First-principles data

ZnO, $\mathrm{C_{i}}$ migration, path: the lowest for long-range travel within one plane, charge +4; r²SCAN (remark: not checked against measurements); E$_m$ 1.59 eV
chlorine substituting for oxygen in amorphous indium gallium zinc oxide (In:Ga:Zn = 4:1:1), on a threefold O site with In neighbors at 2.11, 2.11 and 2.11 Å in the pristine host, Fermi energy at the conduction band edge, with respect to ½Cl$_2$ and ½O$_2$; r²SCAN (remark: a learned potential made the glass; not checked against measurements; one site in one model; may include the glass's own relaxation); ΔE$_f$ (charge +1) 1.66 eV
bare Mo(110) surface relative to amorphous SiO$_2$ with 4.1 OH nm⁻², initial uptake of Mo(CO)6 after the inhibitor C6H6 (100 Pa; a full layer wherever it stays), precursor supplied at 10 Pa; transition-state theory on optB88-vdW//r2SCAN+rVV10 (no better than guessing on published processes) (remark: r2SCAN+rVV10 missed its lab check on sticking probabilities; first steps on ideal surfaces, not a film's selectivity; one patch of a glass that a learned potential made; the slab has a lower form; this approach missed its lab check on selectivity; uptake on Mo(110) is rough); log10 of the uptake rate ratio of Mo(110) to SiO$_2$ at 150 °C 0.3; log10 of the uptake rate ratio of Mo(110) to SiO$_2$ at 250 °C 0.0; log10 of the uptake rate ratio of Mo(110) to SiO$_2$ at 350 °C -0.2
solid phase of ZrCl$_4$, polymeric chains, space group P2/c, 2 formula units in the primitive cell; r2SCAN-D4//rev-vdW-DF2 (remark: the same calculation in rev-vdW-DF2 missed its lab check on differences between like compounds; melting and decomposition are ignored); base-10 logarithm of the vapor pressure in Pa at 25 °C -0.6; base-10 logarithm of the vapor pressure in Pa at 75 °C 1.6; base-10 logarithm of the vapor pressure in Pa at 125 °C 3.2; base-10 logarithm of the vapor pressure in Pa at 175 °C 4.5; subl. temp. (VP = 1 mmHg) 364 K